Q: What does ωB97M-V/C-PCM//B3LYP-D4 give for the aqueous oxidation of the Si-H bond of Si(SiH3)3-H (a cluster model of silicon) by H2O2 (3 further explicit waters, etchant at 1 mol/L, multistep oxidation) (remark: this method missed its lab check; the change with temperature is unreliable)?
A: The log10 of the Eyring rate per bond in s⁻¹ (80 °C, 1 mol/L of etchant) is -11.5.

Task: estimate the HSE06 result for interstitial O complexed with interstitial O (O_i–O_i) in α-quartz silicon dioxide (space group P3221, #154) (charge +1, spin 1/2, about C2 symmetry, nucleus: O with 2 Si at 1.64 Å, 2.08 Å from the atom with the most spin, mean of 2 alike) (remark: the sign means little, as η is near 1).
Answer: quadrupole coupling eQVzz/h of ¹⁷O -5.10 MHz and field-gradient asymmetry η 0.91

Q: What does ωB97M(2) with measured sublimation enthalpies and rev-vdW-DF2's formation energy of the solid give for the reaction RuCl2(CO)3(g) + 3 [Al(CH3)2Cl]2(g) → RuAl2(s) + 4 Al(CH3)Cl2(g) + 3 CO(g) + 8 CH3(g) (remark: the same calculation in ωB97M-V missed its lab check)?
A: The reaction enthalpy at 298 K is 15.56 eV.

Q: What does transition-state theory on rev-vdW-DF2//r2SCAN+rVV10 give for the reaction SiMe2(NMe2)2 → SiMe2(NMe2)* + NMe2* (SiMe2(NMe2)2 = bis(dimethylamino)dimethylsilane) on clean (110) surface of molybdenum (in-plane cell area 1.12 nm², pressure of the gas 10 Pa) (remark: this method missed its lab check on sticking probabilities; crowded by its periodic images)?
A: The log10 of the rate constant of the reaction from the adsorbed state in s⁻¹ (250 °C) is 12.7.

Q: What does RPBE//rev-vdW-DF2 give for the reaction SiH3F* → SiH3* + F* on Si-terminated CoSi2(111)?
A: The activation barrier from the adsorbed reactant is 1.00 eV and the energy of the transition state relative to the gas-phase reactant is 1.09 eV.

Task: estimate the r²SCAN result for an O atom (neighbours Ga at 1.90 Å (which has 4 O), Ga at 1.94 Å (5 O), Zn at 2.12 Å (5 O), In at 2.17 Å (6 O)) in a-InGaZnO4 (low density, 5.53 g/cc) (defect-free, melt-quenched sample 5) (remark: not checked against measurements; a learned potential made the glass).
Answer: initial-state O 1s binding-energy shift (relative to its element's mean in the defect-free film) 0.15 eV

Q: What does r2SCAN+rVV10 give for monoclinic (P21/c) HfO2 with La on 6.25% of the cation sites and Nb on 6.25% of the cation sites (stress-free, one quasi-random Hf28La2Nb2O64 cell) (remark: not checked against measurements)?
A: The Hill bulk modulus is 160 GPa and the Hill shear modulus is 91 GPa.

Q: What does r2SCAN+rVV10 give for substitutional W on the As site (W_As) in arsenic(III) selenide (space group C2/m, #12) (at the 4i position with 6 Se nearest neighbours at 2.68 Å on average) (remark: the spin is unsure)?
A: The unpaired electrons (charge +3) is 0.0, the unpaired electrons (charge +1) is 2, the unpaired electrons (charge 0) is 1, the unpaired electrons (charge -4) is 1, the local moment on the W atom (charge +1, in its PAW sphere) is 1.51 μB and the local moment on the W atom (charge 0, in its PAW sphere) is 0.92 μB.

Task: estimate the r2SCAN-D4//ωB97X-D3(BJ) result for the gas-phase dissociation Mo(C2Me2)(CO)4 → Mo(C2Me2)(CO)3 + CO (C2Me2: 2-butyne) (remark: not checked against measurements).
Answer: bond dissociation energy at 0 K 1.78 eV

Task: estimate the B2GP-PLYP-D3(BJ)//ωB97X-D3(BJ) result for the gas-phase dissociation Si(OMe)3(OPh) → Si(OMe)3 + OPh (remark: not checked against measurements; spin-contaminated).
Answer: bond dissociation energy at 0 K 4.75 eV

Task: estimate the ωB97M-V//ωB97X-D3(BJ) result for dissociative ionization of gas-phase SiH2Cl by electron impact to give SiH2⁺ + Cl + 2e⁻ (remark: not checked against measurements).
Answer: thermochemical threshold energy at 0 K 12.65 eV

Task: estimate the rev-vdW-DF2//r2SCAN+rVV10 result for the reaction SiHCl3(g) → SiHCl2* + Cl* (dissociative adsorption) at two neighbouring top atoms (bare Si and bare Si) on H-covered Si(111) surface, apart from the reacting sites (lateral cell area of 1.15 nm²) (remark: r2SCAN+rVV10 missed its lab check on barriers).
Answer: activation barrier (from the adsorbed state) 0.09 eV, transition-state energy (relative to the separated reactants) -0.27 eV, reverse barrier 2.35 eV and overall barrier (largest rise from any state to a later one) 0.09 eV

Q: What does r²SCAN give for an O atom (bonded to 1 In, 1 Ga and 2 Zn; to 1 In, 1 Ga and 1 Zn without the defect; 2.09 Å from the defect) at an O vacancy (charge +2; the missing O was bonded to 2 Ga and 1 Zn; nearest metals Ga at 1.7 Å, Zn at 1.9 Å, Ga at 1.9 Å, Zn at 3.3 Å and In at 3.3 Å) in amorphous In-Ga-Zn-O (In:Ga:Zn = 1:1:2) (remark: not checked against measurements; a learned potential made the glass; the structure isn't a minimum in HSE06; includes a lasting rearrangement of the glass; without the cell's charged background, about 0.2 eV higher per unit of positive charge; with the core hole its sign may differ)?
A: The initial-state O 1s binding-energy shift (relative to its element's mean in the defect-free film) is 0.47 eV and the initial-state O 1s binding-energy shift (relative to the same atom without the defect) is 0.77 eV.

Q: What does r²SCAN give for the W-W contact between bcc (110) faces with interfacial S at 3.5 at/nm² (bottom layer named first, in-plane close-packed directions parallel) (remark: an idealized interface)?
A: The mean Bader charge of the interlayer's S atoms is -1.07 e and the shortest S-W distance is 2.33 Å.

Task: estimate the LAK on r2SCAN geometries result for a Ga atom (bonded to 4 O; 3.80 Å from the defect) at an O vacancy holding one H (charge -1; as H on metal; the missing O was bonded to 1 In, 2 Ga and 1 Zn; nearest metals Zn at 1.5 Å, Ga at 1.8 Å, Ga at 2.1 Å, Zn at 2.6 Å and In at 3.6 Å) in amorphous In-Ga-Zn-O (In:Ga:Zn = 2:3:1) (remark: such values missed their lab check; a learned potential made the glass; metals trap two of the electrons, and in HSE06 such forms are almost never as stable as charge +1).
Answer: quadrupole coupling C_Q of ⁷¹Ga 17.0 MHz

Task: estimate the rev-vdW-DF2 result for the reaction NbBr5(g) + 13/2 SiH3Cl(g) → NbSi2(s) + 5/4 SiBr4(g) + 13/4 SiH2Cl2(g) + 13/2 H2(g), per NbBr5 consumed (remark: this method missed its lab check, putting depositions too far uphill).
Answer: electronic reaction energy -2.38 eV, reaction free energy with each gas at 1 bar (200 °C) -4.03 eV, reaction free energy with each gas at 1 bar (300 °C) -4.33 eV and reaction free energy with each gas at 1 bar (400 °C) -4.64 eV

Q: What does ωB97M-V/SMD//B3LYP-D4 give for the bond-cleaving attack of F⁻ in water on the Nb–N bond of NbO(OH)2-NHNbO(OH)2 (a model cluster for an oxidized Nb nitride surface) (3 additional explicit waters, etchant concentration 1 mol/L, via initial coordination of the entering group to the metal) (remark: this method missed its lab check; the vibrations don't confirm a saddle; the metal has fewer neighbors than in many solids, so may react far more easily than its film; the metal may hold too few waters; ωB97M-V's barriers on metals are below measured ones; forms with a further bridge, which can be much lower, were left out)?
A: The Gibbs energy barrier at 25 °C (largest rise from the reactants or any minimum reached first) is 53.5 kJ/mol and the log10 of the Eyring rate per bond in s⁻¹ (25 °C, 1 mol/L of etchant) is 3.4.

Task: estimate the PBEsol + Boltzmann transport result for fcc Ir(111) under a thin melt-quenched SiO2 layer (layer of 38 atoms per nm², mean of 2 samples, 102 Å² surface cell) (remark: the same calculation in r2SCAN missed its lab check; a learned potential made the layer).
Answer: diffuseness 1 - p of electron scattering (share of drift momentum lost, 0 if specular) 0.834 and added resistivity times thickness per surface of a thick film 4.90 μΩ cm nm

Q: What does ωB97M-V/SMD//B3LYP-D4 with no outer waters give for aqueous [NiCl2(OH)(H2O)3]⁻ (octahedral, triplet)?
A: The lowest Wiberg bond order from Ni to Cl is 0.25, the highest Wiberg bond order from Ni to Cl is 0.26, the Wiberg bond order from Ni to hydroxide is 0.26, the lowest Wiberg bond order from Ni to water is 0.11 and the highest Wiberg bond order from Ni to water is 0.13.

Task: estimate the LDA result for rutile TiO2 with 1 Ti replaced by Zr in a supercell of 8 formula units (monoclinic Cm structure, constrained to the MoO2 lattice in the (110) film plane) (remark: not checked against measurements; for one orientation of the dopants).
Answer: strain energy relative to the stress-free cell 217.6 meV per formula unit, mean in-plane stress (positive if tensile) -12.7 GPa, strain imposed on the film's plane through the basal lattice constant (positive if tensile) 4.90 % and strain imposed on the film's plane through lattice constant c (positive if tensile) -6.83 %

Task: estimate the r2SCAN+rVV10 result for the reaction Ru(tmm)(CO)3 → Ru(tmm)(CO)2* + CO (Ru(tmm)(CO)3 = tricarbonyl(trimethylenemethane)ruthenium) at a full inhibitor layer of (dimethylamino)trimethylsilane (bound by SiMe3(NMe2) + H* → SiC3H9* + C2H7N; 3.0 per nm²), less one molecule per cell, on hydroxylated monoclinic ZrO2(-111), with 4.5 bridging OH per nm² (1.33 nm² cell) (remark: not checked against measurements).
Answer: reaction energy (from the separated reactants to the adsorbed products) 0.80 eV and reaction energy (from the separated reactants to the separated products) 0.80 eV

Q: What does HSE06 (partly with r2SCAN force constants) + T-matrix and Boltzmann transport give for a vacancy on the Si sublattice of β-trisilicon tetranitride (-4 charge state, 1 × 10²⁰ defects per cm³, excluding scattering by free carriers, isotropic average) (remark: the same calculation in r2SCAN missed its lab check on dopants that give free carriers; the defect's scattering is probably a little low; this method makes the pure crystal's conductivity far too high; a lower structure may have been missed; this charge state may not be the stable one)?
A: The lattice thermal conductivity at 300 K (free paths limited by boundaries to 20 nm) is 15.3 W/(m K), the lattice thermal conductivity at 300 K (free paths limited by boundaries to 100 nm) is 27.7 W/(m K) and the lattice thermal conductivity at 300 K (free paths limited by boundaries to 1000 nm) is 50.1 W/(m K).

Q: What does RPBE + defect scattering theory give for P on Co's site in CoSi (space group P213) (remark: not checked against measurements; only the initial slope, as a whole at.% may add far less; may not be converged with the cell's size)?
A: The residual resistivity in the dilute limit is 1910 μΩ cm per at.%.

Q: What does r2SCAN+rVV10 give for a superlattice built from repeated rutile TiO2/SiO2 (001) bilayers (2/2 cation-plane stacking, stress-free, P-421m symmetry, parent rutile axes (a ≤ b)) (remark: not checked against measurements)?
A: The lattice constant a is 4.359 Å, the lattice constant b is 4.359 Å, the lattice constant c is 2.843 Å and the volume per formula unit is 27.01 Å³.